HfSi by thermal ALD from HfF$_4$ (first pulse), SiH$_4$ (second pulse) and H$_2$ (third pulse) on the Si-terminated HfSi(210) surface (axes b < c < a), doses: 10 Pa for 2 s then 100 Pa for 10 s then 100 Pa for 10 s, with 5 s purges | a mean-field microkinetic model on r²SCAN+rVV10//rev-vdW-DF2 (worse than guessing on published processes) (remark: this model missed its lab check; some by-products' volatility is assumed; no growth of HfSi; that may be false, as this functional puts deposition too far uphill) | net Hf gain per ALD cycle at a substrate temperature of 100 °C: 0.00 atoms/nm² | net Si gain per ALD cycle at a substrate temperature of 100 °C: 0.00 atoms/nm² | net Hf gain per ALD cycle at a substrate temperature of 200 °C: 0.00 atoms/nm² | net Si gain per ALD cycle at a substrate temperature of 200 °C: 0.00 atoms/nm² | net Hf gain per ALD cycle at a substrate temperature of 300 °C: 0.00 atoms/nm² | net Si gain per ALD cycle at a substrate temperature of 300 °C: 0.00 atoms/nm²